With r2SCAN+rVV10, we obtain for PtTa$_2$Te$_6$ [C2/m] an atomic volume of 27 Å³ per atom.